Computed values

1. V2CrFe in Fm-3m: r²SCAN average DOS within approximately ±0.2 eV of the Fermi level 0.334 states/eV per atom, avg. Fermi velocity vF 3.466 10⁵ m/s